Calculated properties

r2SCAN+D3(BJ) gives Cs4Pb4I7Cl5 [Pm] (remark: doubtful: it includes the strain energy of another functional's geometry) an energy of mixing ΔE_mix (reference states: CsPbI₃ and CsPbCl₃, both in space group Pnma) of 32.17 meV atom⁻¹.